DFT results

| Compound | System | Functional | Remark | Result |
|---|---|---|---|---|
| amorphous Sb24Te44Se32 | - | r2SCAN+rVV10 | a learned potential made the glass | harmonic c_V at 500 K 0.223 J/g·K; harmonic c_V at 600 K 0.224 J/g·K |
| a-Ga6Ge13Sb28Te53 | - | r2SCAN+rVV10 | a learned potential made the glass | density ρ 5.757 g/cm³; E-modulus 26.180 GPa; mean coordination number (MCN) 2.873; average bond length 2.822 Å; formation energy per atom -0.019 eV per atom |
| a-Si36C20N28H16 (ρ = 2.019 g/cm³) | - | r2SCAN+rVV10 | a learned potential made the glass | harmonic c_V at 500 K 1.09 J/g·K; harmonic c_V at 600 K 1.18 J/g·K |
| amorphous Si32.5La6.7O32.2N28.6 | - | r2SCAN+rVV10 | a learned potential made the glass | harmonic c_V at 500 K 0.722 J/g·K; harmonic c_V at 600 K 0.768 J/g·K |
| amorphous As22Ge21Se51S6 | - | r2SCAN+rVV10 | a learned potential made the glass | harmonic c_V at 500 K 0.330 J/g·K; harmonic c_V at 600 K 0.332 J/g·K |
| a-Si53N30H17 (ρ = 2.178 g/cm³) | - | r2SCAN+rVV10 | a learned potential made the glass | harmonic c_V at 100 K 0.245 J/g·K; harmonic c_V at 150 K 0.413 J/g·K; harmonic c_V at 200 K 0.558 J/g·K; harmonic c_V at 250 K 0.677 J/g·K; harmonic c_V at 300 K 0.774 J/g·K; harmonic c_V at 400 K 0.914 J/g·K |
| a-Al40O60 | N dopant on an O site, mean over sites | hybrid DFT (HSE06) | this method failed its lab check; a learned potential made the glass | U_eff (q = 0) 0.86 eV |
| amorphous 68.7HfO2·22.7La2O3·8.6SiO2 | - | r2SCAN+rVV10 | a learned potential made the glass | density ρ 7.662 g/cm³; E-modulus 106.304 GPa; average cation coordination 6.349; average bond length 2.247 Å; formation energy per atom -3.703 eV per atom |